CuCd2AlTe4 [I-42m]
functional: r2SCAN meta-GGA
theoretical density: 5.51 g/cc
decomposition energy ΔEd (compound minus competing phases): 15 meV atom⁻¹
cohesive energy Ec: 2.82 eV per atom

KNbTeO6 [Ima2], neutral O-site vacancy (V_O)
functional: HSE06 hybrid DFT
ΔM_tot per vacancy: 0.00 Bohr magnetons

Y12AuTa3O28 [P2], (011) slab
functional: r2SCAN meta-GGA
remark: may be polar
surface energy γ: 1.26 J/m^2

InTe [P63/mmc]
functional: the study of doping limits (r²SCAN+rVV10, against HSE06's band edges)
Fermi-level limit for hole doping, measured upward from the top of the valence band: -0.61 eV

AgInSnSe2S2 [Imma]
functional: an optimally tuned hybrid (PBE-based, with a spin-orbit correction)
theoretical Eg^dir − Eg (optimally tuned hybrid): 0.01 eV

ZnInO(PO4) [C2/c]
functional: r²SCAN+rVV10
elastic shear modulus: 59 GPa
E: 156 GPa

DyAu2Al2 [P4/nmm], (112) slab
functional: r2SCAN meta-GGA
remark: on (112), with the saddle 0.09 eV below the gas
energy barrier for dissociating gaseous NH3 on the surface (r²SCAN): 0.00 eV

Ba3Sc2Cu6Pb2O5 [Pmm2]
functional: r2SCAN meta-GGA
magnetization M: 0.00 μB per atom

BaHgSe [P4/nmm]
functional: r²SCAN+rVV10
volume per atom: 32.3 Å³/atom

LaNb3O9 [Pna21], (110) slab
functional: DFT (PBEsol)
remark: perhaps lowered by a distortion
surface energy γ: 1.12 J/m^2

LaSc8Ge2S8 [P2/m]
functional: r2SCAN meta-GGA
volume per atom: 20.6 Å³/atom

ordered CdTe0.5Se0.5 [R3m], (01-18) slab
functional: r2SCAN meta-GGA
surface energy γ: 0.29 J/m^2